Computed values

otherwise H-terminated 4H-SiC(0001̄) with bilayer steps, reaction SiH3* + H* → SiH2* + H2(g) (elimination from an adsorbed fragment; the group's H leaves with the other site's H, and its Si atom bonds to that site) at an atom of a step's edge and a top atom bonded to it (Si-SiH3 and C-H), lateral cell area of 2.62 nm² | RPBE//r2SCAN+rVV10 (remark: not checked against measurements) | Ea 3.62 eV | reverse barrier height with respect to the products in their adsorbed state 1.79 eV
amorphous InGaZnO4 (cooled at 3 K/ps), Ga atom (bonded to 4 O; 3.15 Å from the defect) at an O vacancy (charge +2; the missing O was bonded to 2 In and 1 Ga; nearest metals In at 2.5 Å, In at 2.6 Å, Ga at 2.6 Å, Ga at 3.2 Å and Zn at 3.2 Å) | HSE06 on r2SCAN geometries (remark: such values missed their lab check; a learned potential made the glass) | ⁷¹Ga QCC (C_Q) 14.7 MHz
monoclinic ZrO₂ in P2₁/c, No. 14, carbon incorporated on the oxygen sublattice next to interstitial hydrogen, charge 0, spin 1/2, on the O site with 3 Zr at a mean 2.09 Å, about C1 symmetry, nucleus: Zr with 6 O at 2.04 to 2.29 Å and 1 C at 2.33 Å, 2.33 Å from the atom with the most spin | DD-PBE0 on HSE06 geometries (remark: this charge is never the stable one; the isotropic part lacks core polarization) | ⁹¹Zr dipolar hyperfine term T (A∥ = a_iso + 2T) -6.53 MHz
single Au adatom on suspended graphene with one C vacancy, biaxially stretched by 4%, at its adsorption site | r2SCAN+rVV10 (remark: this method missed its lab check) | distance from the sheet's mid-plane 1.17 Å
Co-doped tetragonal (P42/nmc) Hf₀.₅Zr₀.₅O₂ with Co on 9.38% of cation sites and compensating vacancies on 4.69% of O sites, zero stress, one Zr₁₅Hf₁₄Co₃O₆₁ special quasirandom structure (SQS) | r2SCAN+rVV10 | effective number of nearest neighbors of O 3.5 | average bond distance of O to its bonded neighbors 2.138 Å
bare (101̄0) face of hexagonal wurtzite ZnO, reaction Zn(tfac)2* + 2 H* (on O) → Zn vacancy holding 2 H + Zn(tfac)2(g) (tfac = trifluoroacetylacetonate) at a top Zn atom (originally bonded to 3 O), A = 1.34 nm² per surface cell | RPBE//r2SCAN+rVV10 (remark: not checked against measurements; a state may be metastable; crowded by its periodic images) | desorption energy of the volatile etch product 0.22 eV
Ta in Im-3m, H trapped at a vacancy, H next to 5 Ta | r2SCAN | interstitial H–vacancy binding energy without zero-point correction (positive = attractive) 0.29 eV | ZPE-corrected binding energy of interstitial hydrogen to the vacancy (positive for attraction) 0.38 eV
amorphous In-Zn-O with In:Zn = 1:2, O atom (bonded to 1 In and 3 Zn; 3.45 Å from the defect) at interstitial H (charge -1; as H on metal; nearest metals Zn at 1.7 Å, Zn at 1.7 Å, Zn at 1.8 Å, Zn at 2.8 Å and In at 3.2 Å) | r2SCAN (remark: not checked against measurements; a learned potential made the glass; it may ionize in a larger cell; usually not the lowest form at this charge; without the cell's charged background, about 0.2 eV higher per unit of positive charge; with the core hole its sign may differ) | initial-state contribution to the O 1s binding energy shift from the average over O atoms in the defect-free film -0.27 eV | O 1s binding energy shift in the initial-state approximation, relative to the same atom without the defect -0.09 eV
gaseous VS⁺, triplet, cation of: vanadium monosulfide | ωB97X-D3(BJ) | ZPE correction 0.035 eV | harmonic vibrational frequency 561 cm-1
interstitial hydrogen near the interface between Al₂O₃ and Si(001), 0.2 Å into the Si from interface 2, the lower (001) face of Si against Al2O3, bonded to 1 O at charge +1, bonded to 1 Si at charge -1 | HISS (remark: one site in one model; the same calculation in HSE06 missed its lab check) | U_eff = E(q+1) + E(q−1) − 2E(q) at q = 0 -0.42 eV
the gas-phase dissociative ionization e⁻ + SnH2(OMe) → SnH(OMe) + H⁺ + 2 e⁻ | r2SCAN-D4//ωB97X-D3(BJ) (remark: not checked against measurements) | thermochemical threshold at 0 K 15.20 eV
reaction Ru(dmpd)2* + O* → Ru(dmpd)* + CH3C(CH2)CHC(CH3)CH2O* on Ru(0001), dmpd: 2,4-dimethylpentadienyl | optB88-vdW//rev-vdW-DF2 (remark: this method puts whole depositions too far uphill) | reaction energy E_rxn, non-interacting separate adsorbates -1.98 eV
gas-phase reaction GaEtCl2 → GaCl2 + Et | PBE0-D3(BJ) (remark: not checked against measurements) | DH_298 (bond dissociation enthalpy) 285.5 kJ mol⁻¹ | reaction entropy ΔSr (298 K, 1 bar) 181 J/(mol K)
clean (0001)-oriented α-Al₂O₃ surface, O atom (bonded to H and C, and to Al of the surface) of intact adsorbed iPrOH, coverage = 0.73/nm2 | r2SCAN ΔSCF on r2SCAN+rVV10 geometries | O 1s BE (vs. E_vac of the adsorbate-free surface, one-point calibration to experiment) 539.79 eV | oxygen 1s core-electron binding energy shift (ΔCEBE) from the same level in the substrate 4.45 eV | O 1s initial-state shift vs. the substrate line 3.44 eV | final-state (screening) contribution to the O 1s binding energy shift from the substrate line 1.01 eV
dissociative electron attachment to gas-phase OsI₄ yielding OsI₃⁻ + I | r2SCAN-D4//ωB97X-D3(BJ) (remark: not checked against measurements) | thermochemical threshold at 0 K -0.63 eV
beta-Si₃N₄, boron incorporated on the silicon sublattice next to interstitial hydrogen, spin state with total moment 0 μB for defect charge 0 and 1 μB for defect charge -1, metastable form of the defect at charge 0 | HISS (remark: a lower electronic state was found; one charge is never the lowest (negative U); such values missed their lab check) | Franck–Condon shift dFC in charge state 0, from the geometry of charge state -1 5.26 eV
a-HfO₂ (6.7 OH/nm²), C atom (in C5H9O2; bonded to 4 C) of reacted tBuCOOH (split into C5H9O2 (on Hf) and H (on O)), coverage = 0.84/nm2 | r2SCAN on r2SCAN+rVV10 geometries (remark: one small patch, and a learned potential made the glass; other products may be lower) | Bader atomic charge q(C) in the electronic ground state 0.09 e | Q_Bader of C (final state, incl. core-hole charge) -0.99 e | gain in QTAIM electron population of the adsorbate due to the core hole (exaggerates the charge transfer) 0.11
insertion channel of the gas-phase SiH₂ + SiH₂I₂ reaction leading to SiH₃SiHI₂ | ωB97X-D3(BJ) | Hirshfeld charge on the less positive Si at the reaction site in the product 0.16 e | Hirshfeld charge on the more positive Si at the reaction site in the product 0.20 e
a 6-atom Bi cluster on monolayer h-BN, lowest form found, unreacted with the surface | HSE06+D3(BJ)//r2SCAN+rVV10 (remark: the same calculation in r2SCAN+rVV10 missed its lab check) | energy per atom to break the cluster up completely into isolated adatoms on the surface 1.96 eV | cluster binding energy per atom with respect to atoms in vacuum (> 0 if bound) 2.23 eV | ΔE of fission into supported clusters of size 4 and 2 1.53 eV
tetragonal SrTiO₃(001) (clean, SrO-terminated), etch step CH3F(g) → CH3 (on 1 O) + F (on 2 Sr) (CH3F breaking its C-F bond), A = 1.21 nm² per surface cell | r2SCAN+rVV10 | ZPE correction to Ea (from the adsorbed state) -0.07 eV | zero-point energy correction to the transition-state energy, relative to the separated reactants -0.03 eV | change in zero-point energy on adsorption, before reaction 0.04 eV | zero-point energy correction to the reaction energy, from separated reactants to product 0.02 eV
surface reaction Ti(CH₃CH(CH₂)CH₃)(CH₃)Cl₂(ads) → Ti(CH₃)Cl₂(ads) + CH₃CH(CH₂)CH₃(ads) on Al-terminated Al₃Ti(110) | harmonic transition-state theory on r2SCAN+rVV10//rev-vdW-DF2 (remark: the same calculation in rev-vdW-DF2 missed its lab check on barriers) | log10 k_fwd (s⁻¹) at 200 °C 8.6 | log10 k_fwd (s⁻¹) at 300 °C 9.5 | log10 k_fwd (s⁻¹) at 400 °C 10.2
amorphous HfF₄, ligand transfer F* + SiHCl(CH3)2 → Cl* + SiHF(CH3)2, which hands Cl to a top Hf atom (originally bonded to 6 F), A = 1.39 nm² per surface cell | r2SCAN+rVV10 (remark: one site of one small amorphous model) | r(Cl–Hf) for the newly formed bond, product 2.32 Å
the gas-phase dissociation SnH2F → SnH2 + F | PBE0-D3(BJ)//ωB97X-D3(BJ) (remark: not checked against measurements) | energy required to break the bond at T = 0 K 3.84 eV
orthorhombic Pca2_1 ZrO₂ with Al and Ga on 6.25% and 6.25% of the cation sites and compensating V_O on 3.12% of the O sites, fully relaxed, one Zr₂₈Al₂Ga₂O₆₂ special quasirandom structure (SQS), single-domain, x_1 along the long axis and x_3 along P, with P referenced to fluorite | r2SCAN+rVV10 (remark: not checked against measurements; the polar phase is strongly distorted) | elastic stiffness constant C11 296 GPa | elastic stiffness constant C22 366 GPa | elastic stiffness constant C33 365 GPa | elastic stiffness constant C23 128 GPa | elastic stiffness constant C13 93 GPa | elastic stiffness constant C12 119 GPa
Si, aluminum at a substitutional site next to nitrogen at a substitutional site, charge 0, atom: Al with 1 N at 2.12 Å and 3 Si at 2.47 Å, part of the defect | HSE06 ΔSCF on r2SCAN geometries (remark: such values missed their lab check, which had only other elements; one k-point can split like atoms by about 0.3 eV) | Al 2p core-level binding energy shift relative to substitutional Al on the Si site in charge state -1 1.62 eV
yttrium replacing hafnium paired with a vacancy of oxygen at the 180-degree domain wall on (100) in polar orthorhombic (Pca21) HfO₂, with the tetragonal pattern reversed and the polar layers in register, charge +1, defect at (0, 0, 0) and (-0.25, -0.25, 0.25) of the non-polar parent's cell, 3-fold O site, one defect per 51 Å² of wall | r2SCAN+rVV10 (remark: not checked against measurements; uncorrected for its images' field, which can attract the wall) | unsigned energy difference of the defect between the two domains 0.001 eV
a-SiO₂ (4.1 OH/nm²), reaction O-H* + Hf(NEtMe)4 → O-Hf(NEtMe)3* + HNEtMe (Hf(NEtMe)4 = tetrakis(ethylmethylamido)hafnium) at a full inhibitor layer of acetic acid (bound by AcOH + OH* → C2H3O2* + H2O; 3.4 per nm²), less one molecule per cell,, slab cell with a surface area of 1.45 nm² | ωB97M-V//r2SCAN+rVV10 (remark: not checked against measurements; one patch of a glass that a learned potential made; the slab has a lower form) | reaction energy from the separated reactants to the adsorbed products -2.41 eV
aqueous oxidation of the Si-Si bond of Si(OSiH3)(SiH3)(OH)-SiH3 (a cluster model of silicon with oxygen) by HO2⁻, multistep oxidation in 1 M etchant with 3 extra explicit solvent waters | LC-ωPBE-D3(BJ)/SMD//B3LYP-D4 (remark: this method missed its lab check) | complexation free energy at 25 °C (reactant complex minus separated reactants) -15.8 kJ mol⁻¹ | ΔG of TS1 for Si-O bond formation at 25 °C with respect to the separate reactants 18.9 kJ mol⁻¹ | free energy ΔG of the reaction intermediate referenced to infinitely separated reactants (adduct, 25 °C) 1.6 kJ mol⁻¹ | Gibbs free energy of TS2 (Si–O formation, Si–Si and O–O cleavage, H transfer) relative to the separated reactants at 25 °C 36.8 kJ mol⁻¹ | G_rel of the product complex (25 °C, reference: infinitely separated reactants) -554.0 kJ mol⁻¹
TiSi in Pnma, free-standing 0.82 nm diameter [001] nanowire, 18 atoms per repeat, as Ti9Si9 | r2SCAN (remark: this method missed its lab check on elements' work functions; magnetic here, unlike the bulk, perhaps spuriously) | Φ 4.13 eV
Y single atom on freestanding graphene with a V6 hole (one C6 ring removed) edged by 6 substitutional N atoms | RPBE on r2SCAN+rVV10 geometries (remark: the same calculation in r2SCAN+rVV10 missed its lab check) | adsorption energy at the most stable site, relative to the isolated atom (positive = bound) 7.89 eV | energy relative to an adatom on the pristine sheet at its deepest site -6.94 eV
gas-phase reaction between WOF₄ and CH₃ yielding WOF₃ and CH₃F by abstraction | transition-state theory with Eckart tunneling on PBE0-D3(BJ)//ωB97X-D3(BJ) (remark: not checked against measurements; strong spin-orbit coupling is left out) | common logarithm of the high-pressure limiting rate coefficient in cm³ molecule⁻¹ s⁻¹ at 100 °C -23.5 | common logarithm of the high-pressure limiting rate coefficient in cm³ molecule⁻¹ s⁻¹ at 200 °C -21.1 | common logarithm of the high-pressure limiting rate coefficient in cm³ molecule⁻¹ s⁻¹ at 300 °C -19.6 | common logarithm of the high-pressure limiting rate coefficient in cm³ molecule⁻¹ s⁻¹ at 400 °C -18.5
gas-phase dissociative electron attachment e⁻ + SiF3(OSiMe3) → SiF3⁻ + OSiMe3 | PBE0-D3(BJ)//ωB97X-D3(BJ) (remark: not checked against measurements) | thermochemical threshold at 0 K 3.72 eV